When SrNiSi3 (space group I4mm) is calculated with HSE, the near-Fermi-level density of states (DOS, window half-width ≈ 0.2 eV) is 0.263 states/eV per atom. We ran rMS-RPBEl on the (101) facet of Fe3Co2Pd (space group P4/mmm) (10.4-Å-thick slab) (remark: doubtful: it includes the strain energy of another functional's geometry) and found that its surface energy per unit area is 2.23 J/m². When the (010) surface of CoNi (space group Pnma) (7.9 Å film) is calculated with HSE, the near-Fermi-level density of states (DOS, window half-width ≈ 0.2 eV) is 0.261 states/eV per atom, the degree of spin polarisation around EF is -2.32 % and the largest atomic spin magnetic moment is 2.191 μ_B. We ran HSE on a thin film exposing the (110) face of NiAl5 (thickness t ≈ 8 Å) and found that its calculated band-gap energy is 0.00 eV. We ran SCAN+rVV10 on Ba4SnP (space group P4/mmm) and found that its calculated band-gap energy is 0.00 eV. When Sn2GeSi3N8 (space group R3m) is calculated with HSE, the calculated widest band gap in the vicinity of the Fermi level is 2.875 eV and the calculated E_LUMO − E_HOMO is 2.875 eV. We ran HSE on the (010) surface of La4AuBr5 (space group C2/m) (8.1 Å film) and found that its work function Φ is 2.88 eV. When Li incorporated on the Pd sublattice (5-fold site) in LaPd2SbP (space group Cmme) (on 1 of 12 sublattice sites) is calculated with r²SCAN, the substitution energy is 0.61 eV. When the (100) facet of Sr2Fe2OSe2F2 (space group I4/mmm) (6.0-Å-thick slab) is calculated with HSE (remark: doubtful: the result may owe much to the strain of another method's geometry), the work function Φ is 3.71 eV. We ran r²SCAN on KNa3Cu4S4 (space group C2/m) and found that its electron band mass is 0.17 m_0. We ran rev-vdW-DF2 on In2Sb4S8ClF (space group Cm) and found that its volume per atom is 23.8 Å3/atom. When a neutral La-site vacancy in LaAgOSe (space group P4/nmm) (pure-element reservoirs, 32-atom supercell) is calculated with HSE (remark: doubtful: it includes the strain energy of another functional's geometry), the E_form is 11.26 eV. When a neutral F-site vacancy in CsNi2F6 (space group I41/amd) (36 atoms/cell) is calculated with r²SCAN, the near-Fermi-level density of states (DOS, window half-width ≈ 0.4 eV) is 0.253 states/eV per atom, the degree of spin polarisation around EF is 34.88 %, the total magnetization of the cell is 13 μ_B and the largest atomic spin magnetic moment is 1.534 μ_B. When CdHg2Se2Te (space group Cmc21) is calculated with MACE-MPA-0 (machine-learned potential), the minimum optical phonon frequency ω_min at the Γ point (imaginary modes negative) is 22.46 cm-1. When Ca2MgNi2 (space group Immm) is calculated with HSE, the near-Fermi-level density of states (DOS, window half-width ≈ 0.2 eV) is 0.371 states/eV per atom. When the (100) facet of CaPd2Sb (space group Pnma) (11.3-Å-thick slab) is calculated with r²SCAN, the ⟨dNN⟩ is 2.728 Å, the geometric slab thickness excluding atomic radii is 10.03 Å and the min. internuclear distance is 2.606 Å. We ran GGA-PBEsol on Pd incorporated on the Ni sublattice in hexagonal perovskite BaNiO3 (on 1 of 6 sublattice sites) and found that its substitution energy is 1.37 eV. When Ag incorporated on the Si sublattice in Co3Si (space group P63/mmc) (on 1 of 6 sublattice sites) is calculated with HISS, the degree of spin polarisation around EF is 12.70 %, the total magnetization of the cell is 32.25 μ_B and the largest atomic spin magnetic moment is 1.934 μ_B. We ran vdW-DF2 on Cl incorporated on the Se sublattice (site 2 of 3) in V2Sn2S5Se3 (space group Pm) (on 1 of 6 sublattice sites) (remark: doubtful: the cells may differ in a second way, such as a distortion that only some of them made, so their differences needn't come from the stated change) and found that its near-Fermi-level density of states (DOS, window half-width ≈ 0.4 eV) is 0.484 states/eV per atom and its degree of spin polarisation around EF is 63.98 %. When the (010) facet of LaZn2GaAl (space group Imm2) (10.5-Å-thick slab) is calculated with r²SCAN+SOC, the surface energy per unit area is 1.29 J/m². We ran GGA-PBEsol on W substituting for Ti (8-fold site) in Ti5Si3 (space group P63/mcm) (1 in 20) and found that its near-Fermi-level density of states (DOS, window half-width ≈ 0.4 eV) is 0.708 states/eV per atom. We ran r²SCAN on the (110) facet of SrMgLaIn (space group F-43m) (11.2-Å-thick slab) and found that its surface energy per unit area is 0.69 J/m². We ran GGA-PBEsol on Au2CuAg5 (space group I4/mmm) and found that its bulk modulus B0 is 137 GPa. When the (10-11) facet of Ag5Cu4 (space group P-3m1) (9.5-Å-thick slab) is calculated with GGA-PBEsol, the near-Fermi-level density of states (DOS, window half-width ≈ 0.2 eV) is 0.282 states/eV per atom.